Computed values

r2SCAN predicts that CuPd₂Si₄ (R3̄m) has a formation energy of -0.1 eV atom⁻¹.